RPBE ΔSCF on r²SCAN+rVV10 geometries run on clean RuAl(110), surface Ru atom (bonded to 6 Al and 4 Ru, and to Cl of the adsorbate; level with the adsorbate-free surface's top heavy atom; one of 3 alike) beside reacted SiCl4 (split into Cl2Si (on Ru) and 2 × Cl (on Al and Ru)), areal coverage of 1.00 per square nanometer (remark: its lab check passed, but had no case like this; other products may be lower) finished: binding energy offset of the ruthenium 3d5/2 photoemission peak from the substrate's own peak = -0.03 eV